{"compound": "TaI₃(ads) → TaI₂(ads) + I(ads) on Al-terminated Al₃Ta(110)", "method": "optB88-vdW//rev-vdW-DF2", "remark": "this method puts whole depositions too far uphill", "ΔE of reaction with adsorbates at infinite separation [eV]": -0.04}
{"compound": "bixbyite In₂O₃", "system": "vacant O site neighboring a C atom occupying an O lattice site, charge +1, spin 1/2, about C1 symmetry, nucleus: In with 4 O at 2.06 to 2.30 Å and 1 C at 2.12 Å, 2.12 Å from the atom with the most spin", "method": "r²SCAN on HSE06 geometries", "remark": "this charge is never the stable one; the isotropic part lacks core polarization", "isotropic part of the ¹¹⁵In hyperfine interaction [MHz]": -279, "anisotropic ¹¹⁵In hyperfine interaction constant b (A∥ = a + 2b) [MHz]": 4.62}
{"compound": "wurtzite-type GaN with calcium substituted on 16.7% and silicon on 16.7% of the cation sites", "system": "(0001) film at +2% biaxial strain, one quasi-random Ga32Ca8Si8N48 cell, single domain", "method": "DFT-LDA", "remark": "the same calculation in r2SCAN+rVV10 missed its lab check", "clamped-film piezoelectric coefficient d33,f along the film normal [pm/V]": 4.70}
{"compound": "Ru(0001), with a quarter layer of O in hcp hollows (2×2)", "system": "S atom (in SH; bonded to H, and to 3 Ru of the surface) of the adsorbed product of the step H2S → SH* + H* (H2S dissociates at a bond to H), coverage 0.99 per nm²", "method": "r²SCAN ΔSCF on r²SCAN+rVV10 geometries", "remark": "not checked against measurements; the product may have lower forms", "ΔBE(S 2p3/2) vs. S bonded to 2 H in gas-phase H₂S, after adding the work function Φ of the adsorbate-free surface [eV]": -2.51, "S 2p3/2 binding-energy shift excluding final-state relaxation, with the pre-adsorption surface work function added (reference: S bonded to 2 H in gas-phase H₂S) [eV]": 1.75, "S 2p3/2 binding-energy shift due to final-state effects, relative to sulfur bonded to 2 hydrogen atoms in gaseous H₂S, after adding the work function of the surface without adsorbates [eV]": -4.26}
{"compound": "H₂Se on clean CoSi₂(111) with a Si-Co-Si trilayer termination", "system": "coverage 0.91 per nm², intact", "method": "r²SCAN+rVV10", "remark": "not checked against measurements; at best metastable, as a reacted form is lower in r2SCAN+rVV10", "adsorbate binding energy Eb (more negative = stronger binding) [eV]": -0.90}
{"compound": "gaseous TaCl4(OMe)⁺", "system": "doublet, cation of: tetrachloro(methoxo)tantalum", "method": "ωB97X-D3(BJ)", "zero point energy (ZPE) [eV]": 1.296}
{"compound": "Ca2MgPd2", "space_group": "Immm", "method": "GGA-PBEsol", "remark": "not checked against measurements", "areal ballistic conductance for transport normal to the (001) plane [×10¹⁵ S/m²]": 0.426, "areal ballistic conductance for transport normal to the (100) plane [×10¹⁵ S/m²]": 0.538, "areal ballistic conductance for transport normal to the (010) plane [×10¹⁵ S/m²]": 0.529, "areal ballistic conductance for transport normal to the (110) plane [×10¹⁵ S/m²]": 0.553, "areal ballistic conductance for transport normal to the (101) plane [×10¹⁵ S/m²]": 0.548, "areal ballistic conductance for transport normal to the (011) plane [×10¹⁵ S/m²]": 0.523}
{"compound": "wurtzite ZnO", "space_group": "P6₃mc", "system": "Pt atom occupying a Zn lattice site, charge +1, spin 1/2, about Cs symmetry", "method": "HSE", "total oxygen spin population [electrons]": 0.36, "total platinum spin population [electrons]": 0.60, "total zinc spin population [electrons]": 0.03}
{"compound": "amorphous Ta₂O₅ surface bearing 4.7 OH groups per nm²", "system": "reaction O-H* + RuCpEt(CO)2 → O-Ru(C5H5)(CO)2* + C2H6 (RuCpEt(CO)2 = dicarbonyl(cyclopentadienyl)(ethyl)ruthenium), 1.27 nm² cell", "method": "rev-vdW-DF2//r²SCAN+rVV10", "remark": "r2SCAN+rVV10 missed its lab check on barriers; one patch of a glass that a learned potential made; the slab has a lower form", "activation barrier from the adsorbed state [eV]": 1.08, "ΔETS (vs. separated reactants) [eV]": 0.09}
{"compound": "gaseous HfH4", "method": "PBE0-D3(BJ)", "r(Hf-H) between the central atom and the ligand [Å]": 1.832, "partial charge on the central Hf from IAO population analysis [e]": 1.37, "QTAIM charge on the central Hf [e]": 2.27}
{"compound": "amorphous InGaZnO4", "system": "O atom (bonded to 1 In and 3 Zn; 3.23 Å from the defect) at an O vacancy holding one H (charge -1; as H on metal; the missing O was bonded to 1 In and 2 Ga; nearest metals Ga at 1.5 Å, Zn at 1.6 Å, Zn at 2.3 Å, Ga at 2.5 Å and Ga at 3.0 Å)", "method": "r²SCAN", "remark": "such values missed their lab check; a learned potential made the glass; metals trap two of the electrons, and in HSE06 such forms are almost never as stable as charge +1", "¹⁷O quadrupole coupling constant (C_Q) [MHz]": -1.75, "ηQ": 0.65}
{"compound": "intermediate of the gas-phase ligand exchange WH2Cp2 + AlH3 → WH3Cp + AlH2Cp", "system": "singlet, with both the old and the new bonds", "method": "ωB97X-D3(BJ)", "ΔS with respect to the free reactants at 298 K and 1 bar [J/(mol K)]": -155.7, "r(W–Al) for the extra bond linking the two reactants [Å]": 3.06, "W-Al Mayer bond order (extra bond between the reactants)": 0.24, "Hirshfeld fragment charge (first reactant) [e]": 0.17}
{"compound": "clean Si(001)-2×1", "system": "band of the Si-H stretch of SiH bonded to three Si (one mode per cell) at the reacting site after the step Ge2H6(g) → Ge2H5* + H* (at neighbouring atoms of two dimers in one row (bare Si and bare Si)), 2.4 nm² cell", "method": "GGA-PBEsol", "remark": "not checked against measurements; the product may have lower forms; rough, from few k-points", "IR band intensity per simulation cell (sum over both field directions parallel to the surface) [km/mol]": 38}
{"compound": "hydrogenated amorphous silicon carbonitride (a-SiCN:H, 21 at.% H, Si₄₆N₃₂C₂₆H₂₈ cell)", "system": "one HF molecule", "method": "rev-vdW-DF2 on r²SCAN+rVV10 geometries", "remark": "not checked against measurements; the glass is a bond-switching model; for the intact gas, which may also react with the glass; may be too low, as a cell with no path isn't counted; in some cells the gas reacts beyond the saddle, or one of the path's saddles is unconfirmed, so the barrier may be too low", "median permeation activation energy EP (3 cells, maximum along the most favorable pathway through the glass, measured from the free gas) [eV]": 0.50, "median of ETS − E_min for diffusion over 3 cells (TS: highest point of the easiest path through the glass, min: lowest-energy site) [eV]": 1.23}
{"compound": "reaction Mo((CH3)3CN)2Cl2* + Si* → Mo((CH3)3CN)2Cl* + SiCl* on Mo(110)", "method": "optB88-vdW//rev-vdW-DF2", "remark": "this method puts whole depositions too far uphill", "ΔE of reaction with adsorbates at infinite separation [eV]": 0.75}
{"compound": "monoclinic HfO2", "space_group": "P21/c", "system": "N on O's site, charge 0, spin 1/2, on the O site with 3 Hf at a mean 2.08 Å, about C1 symmetry, nucleus: Hf with 6 O at 2.05 to 2.27 Å and 1 N at 2.11 Å, 2.11 Å from the atom with the most spin", "method": "HSE", "remark": "this charge is never the stable one; the isotropic part lacks core polarization", "A_iso(¹⁷⁷Hf) [MHz]": -22.6, "axial hyperfine constant b of hafnium-177 with A∥ = a + 2b [MHz]": 1.68}
{"compound": "beta-Si3N4", "space_group": "P63/m", "system": "Fe on Si's site, charge -1, spin 5/2, about Cs symmetry, nucleus: Si with 4 N at 1.69 to 1.75 Å, 3.11 Å from the atom with the most spin, mean of 2 alike", "method": "HSE", "remark": "the isotropic part lacks core polarization", "eigenvalue of A(²⁹Si) closest to zero [MHz]": -1.34, "²⁹Si principal hyperfine coupling constant (intermediate in magnitude) [MHz]": -1.82, "silicon-29 hyperfine interaction along the principal axis of strongest coupling [MHz]": -3.15}
{"compound": "Br-atom loss on electron ionization of gaseous SiClBrI (products: SiClI⁺ + Br + 2 e⁻)", "method": "r²SCAN-D4//ωB97X-D3(BJ)", "remark": "not checked against measurements", "thermochemical threshold Eth(0 K) [eV]": 11.37}
{"compound": "amorphous AlF₃", "system": "reaction Al(hfac)* + 2 F* → Al vacancy + AlF2(hfac)(g) at a top Al atom (originally bonded to 5 F), 1.39 nm² cell", "method": "ωB97M-V//r²SCAN+rVV10", "remark": "not checked against measurements; one site of one small amorphous model", "energy cost of releasing the etch product from the surface into the gas phase [eV]": 3.72}
{"compound": "Lu2Zn17", "space_group": "R-3m", "system": "r2SCAN structure", "method": "r²SCAN+SOC", "⟨vF⟩ [×10⁵ m/s]": 7.91}
{"compound": "cuprite Cu₂O", "system": "vacant O site neighboring a N atom occupying an O lattice site, charge -1", "method": "r²SCAN", "remark": "the vacancy's electrons may be shared out unevenly", "average Bader charge of 3 Cu atoms 1.9 Å from the defect center [e]": 0.24, "average Bader charge of 3 Cu atoms 2.1 Å from the defect center [e]": 0.49, "QTAIM charge of a single Cu atom 3.3 Å away from the defect centre [e]": 0.22, "average Bader charge of 3 O atoms 3.3 Å from the defect center [e]": -1.11, "Bader charge of one Cu atom 3.6 Å from the defect center (lower value of the 2 types at that distance) [e]": 0.48, "3-atom average QTAIM charge for the higher-valued of 2 kinds of Cu site 3.6 Å from the defect centre [e]": 0.55}
{"compound": "neutral Co atom interacting with a neutral Sb atom in vacuum", "system": "lowest electronic state found, spin-unrestricted", "method": "scalar-relativistic r²SCAN", "2M_S at R = 0.3 Å": 0.00, "2M_S at R = 0.35 Å": 2, "2M_S at R = 0.4 Å": 0.00, "2M_S at R = 0.45 Å": 2, "2M_S at R = 0.5 Å": 2, "2M_S at R = 0.6 Å": 2}
{"compound": "Al(CH₂CHCH₂)(C₂H₅)* → Al(C₂H₅)* + CH₂CHCH₂* on Al/Ir-terminated IrAl(110)", "method": "harmonic transition-state theory on RPBE//rev-vdW-DF2", "log₁₀ of the forward rate constant kf (s⁻¹) at 200 °C": 10.2, "log₁₀ of the forward rate constant kf (s⁻¹) at 300 °C": 10.7, "log₁₀ of the forward rate constant kf (s⁻¹) at 400 °C": 11.1, "log10 of the reverse rate constant in s⁻¹ at 300 °C, per site at unit coverages": 4.4}
{"compound": "gaseous Os(PF3)3", "method": "ωB97M-V//PBE0-D3(BJ)", "remark": "a ground state's spin is unsure", "ground-state 2S+1": 1}
{"compound": "SiGe (F-43m) with Al replacing 3.7% of the Ge atoms (8.7×10²⁰ cm⁻³)", "system": "ordered alloy, periodic array of neutral dopants, at the undoped r2SCAN lattice, no spin-orbit coupling", "method": "r²SCAN", "remark": "not checked against measurements", "number of delocalised holes introduced per dopant": 1}
{"compound": "F_O in amorphous In-Ga oxide (In:Ga = 2:1)", "system": "at an O site originally bonded to Ga at 1.83 Å, In at 2.03 Å, In at 2.11 Å", "method": "DD-PBE0", "remark": "a learned potential made the glass; not checked against measurements; one site in one model; the ion has left its site, so it's more like an interstitial near a neutral vacancy", "transition level (+/−) below Ec [eV]": -0.65}
{"compound": "the gas-phase protolysis SiH2I2 + HCl → SiHClI2 + H2", "method": "CCSD(T)//ωB97X-D3(BJ)", "H(products) − H(reactants) at 298 K [kJ mol⁻¹]": -74.2}
{"compound": "one Xe atom on free-standing graphene with a six-atom hole (one ring) whose 6 rim atoms each carry one H", "method": "HSE06-D3(BJ) on r²SCAN+rVV10 geometries", "remark": "r2SCAN+rVV10 missed its lab check on the few such cases measured; partly strain, at r2SCAN+rVV10's lattice constant", "ΔE (free gas → permeation TS) [eV]": 4.23, "energy barrier Eb for crossing the membrane from the physisorption well [eV]": 4.46}
{"compound": "the gas-phase reaction ZrF4(PH3) → ZrF4 + PH3", "method": "ωB97M(2)//PBE0-D3(BJ)", "remark": "not checked against measurements", "enthalpy of bond dissociation at 298 K [kJ mol⁻¹]": 38.2}
{"compound": "electron-induced heterolytic cleavage TaF(NH₂) → Ta(NH₂)⁺ + F⁻ in the gas phase", "method": "r²SCAN-D4//ωB97X-D3(BJ)", "remark": "not checked against measurements; a ground state's spin is unsure", "thermochemical threshold Eth(0 K) [eV]": 10.14}
{"compound": "CH₃CC* → CH₃C* + C* on Ru/Si-terminated RuSi(110) (CsCl structure)", "method": "r²SCAN+rVV10//rev-vdW-DF2", "remark": "the same calculation in rev-vdW-DF2 missed its lab check; a much lower path may exist", "transition-state energy relative to the adsorbed reactant [eV]": 1.59}
{"compound": "interstitially incorporated Mo in amorphous Nb₂O₅", "system": "charge +1, Fermi level at mid-gap, mean over cells' lowest sites", "method": "DD-PBE0 on r²SCAN geometries", "remark": "not checked against measurements; a learned potential made the glass", "solution energy with a gas-phase Mo atom as reference [eV]": -5.98}